DFT results

With r2SCAN+rVV10, we obtain for TeO2(101) covered by Au(100) a shortest interatomic distance across the interface of 2.36 Å and an interface dipole Δ of 0.358 eV.
With r2SCAN+rVV10 with HSE06 band edges, we obtain for InTaO4(11-1) covered by BiCuS2(001) a valence band offset ΔEv (positive if lower in InTaO4) of 2.34 eV and a conduction band offset ΔEc (positive if lower in InTaO4) of -1.82 eV.